DFT results

orthorhombic NbRu3O8 (#65); PBE; longest distance from Ru to its first shell of neighbours: 2.031 Å